Computed values

We ran HSE06 hybrid DFT on GeSnSr$_{2}$Te$_{4}$(10$\bar{1}$) in No. 10 (terminated by Te over SrSn, from the bulk band edges) and found that its E$_{vac}$ − E$_{CBM}$ is 2.52 eV.
When KSbZn(10$\bar{1}$0) in No. 194 (terminated by Zn (out of ZnSb) over Sb (out of ZnSb) and 2 K, from the bulk band edges) is calculated with HSE06 hybrid DFT, the E$_{vac}$ − E$_{CBM}$ is 1.58 eV.
When FeMnO$_{6}$Si$_{2}$(010) in No. 15 (terminated by a half-occupied layer of Fe over 2 O, from the bulk band edges) is calculated with HSE06 hybrid DFT, the E$_{vac}$ − E$_{CBM}$ is 2.40 eV.
We ran r2SCAN meta-GGA on the BaCaCuO₃(100) surface in No. 12 (top layer BaCaO₂, then Cu₂O₂, from the bulk band edges) and found that its E$_{vac}$ − E$_{CBM}$ is 1.37 eV.
When the (101) surface of C4H12N2O6V2 in P21/c (ending in half a plane of O2H2 over H (out of VCNH), H (out of COH3), COH2 (out of COH3), VCN (out of VCNH), half a plane of O2H2 and O2H2, from the bulk band edges) is calculated with HSE06 hybrid DFT, the E$_{vac}$ − E$_{CBM}$ is 2.99 eV.
When La$_{2}$Mn$_{2}$O$_{3}$Se$_{2}$(101) in No. 139 (terminated by a half-occupied layer of MnO over La, from the bulk band edges) is calculated with r2SCAN meta-GGA, the E$_{vac}$ − E$_{CBM}$ is 1.81 eV.
We ran HSE06 hybrid DFT on h-boron nitride(0001) (terminated by BN over BN, from the bulk band edges) and found that its E$_{vac}$ − E$_{CBM}$ is 1.08 eV. When BN (cubic, F-43m) is measured, the electron affinity is -0.3 eV.
We ran HSE06 hybrid DFT on O$_{6}$Sc$_{3}$Y(110) in No. 206 (terminated by O over ScO, O and 2 Y, from the bulk band edges) and found that its E$_{vac}$ − E$_{CBM}$ is 0.47 eV.
When La$_{4}$N$_{2}$Se$_{3}$(110) in No. 15 (terminated by Se over La, from the bulk band edges) is calculated with r2SCAN+rVV10, the E$_{vac}$ − E$_{CBM}$ is 3.18 eV.
When the (001) surface of BaLaAuTe3 in Cmcm (ending in half a plane of BaAuTe over Te, from the bulk band edges) is calculated with HSE06 hybrid DFT, the E$_{vac}$ − E$_{CBM}$ is 3.52 eV.
When CuO$_{7}$Rb$_{4}$Si$_{2}$(01$\bar{1}$) in No. 2 (terminated by O over Rb, from the bulk band edges) is calculated with HSE06 hybrid DFT, the E$_{vac}$ − E$_{CBM}$ is 1.18 eV.
We ran r2SCAN+rVV10 on the (011) surface of ScPS$_{4}$ (scandium thiophosphate) in No. 2 (terminated by S over S and Sc, from the bulk band edges) and found that its E$_{vac}$ − E$_{CBM}$ is 4.64 eV.
We ran HSE06 hybrid DFT on CdHgS$_{2}$(010) in No. 31 (terminated by HgS over HgS, from the bulk band edges) and found that its E$_{vac}$ − E$_{CBM}$ is 5.10 eV.
We ran r2SCAN meta-GGA on O$_{13}$P$_{4}$Y$_{2}$(110) in No. 20 (terminated by O (out of YPO$_{2}$) over O, YPO (out of YPO$_{2}$) and O, from the bulk band edges) and found that its E$_{vac}$ − E$_{CBM}$ is 2.15 eV.
When the (110) surface of Cd2Ge2As3P in C2 (ending in half a plane of As over Cd, from the bulk band edges) is calculated with HSE06 hybrid DFT, the E$_{vac}$ − E$_{CBM}$ is 3.80 eV.
When AlCu$_{2}$GaS$_{4}$(102) in No. 82 (terminated by AlCu2GaS4 over AlCu2GaS4, from the bulk band edges) is calculated with r2SCAN meta-GGA, the E$_{vac}$ − E$_{CBM}$ is 3.75 eV.
We ran HSE06 hybrid DFT on a (110)-oriented surface of ordered ZnGe$_{0.5}$Si$_{0.5}$As$_{2}$ in I$\bar{4}$ (ZnGeAs$_{2}$-terminated, with ZnSiAs$_{2}$ beneath, from the bulk band edges) and found that its E$_{vac}$ − E$_{CBM}$ is 3.89 eV.
When the (001) surface of CuRhSnS4 in Imma (ending in 2 S over 2 Sn, from the bulk band edges) is calculated with HSE06 hybrid DFT, the E$_{vac}$ − E$_{CBM}$ is 4.35 eV.
When As$_{4}$HgMgSn$_{2}$(001) in No. 82 (terminated by a half-occupied layer of As over HgSn, from the bulk band edges) is calculated with HSE06 hybrid DFT, the E$_{vac}$ − E$_{CBM}$ is 4.73 eV.
We ran r2SCAN meta-GGA on K$_{3}$NO$_{3}$(100) in No. 108 (terminated by K over O, from the bulk band edges) and found that its E$_{vac}$ − E$_{CBM}$ is 1.63 eV.
We ran r2SCAN meta-GGA on Ag$_{2}$BaMgO$_{8}$V$_{2}$(10$\bar{1}$0) in No. 147 (terminated by AgO (out of AgVO$_{2}$) over VO (out of AgVO$_{2}$) and O, from the bulk band edges) and found that its E$_{vac}$ − E$_{CBM}$ is 3.24 eV.
When CdMg$_{2}$Se$_{2}$Te(100) in No. 36 (terminated by MgSe over MgSe, from the bulk band edges) is calculated with r2SCAN+rVV10, the E$_{vac}$ − E$_{CBM}$ is 3.81 eV.
When Ba$_{2}$O$_{6}$TeZn(0001) in No. 166 (terminated by a half-occupied layer of Zn over BaO$_{3}$, from the bulk band edges) is calculated with r2SCAN meta-GGA, the E$_{vac}$ − E$_{CBM}$ is 1.29 eV.
When spinel zinc iron oxide(110) in No. 227 (terminated by a half-occupied layer of O over a half-occupied layer of Fe, a half-occupied layer of O and ZnFeO$_{2}$, from the bulk band edges) is calculated with HSE06 hybrid DFT, the E$_{vac}$ − E$_{CBM}$ is 4.42 eV.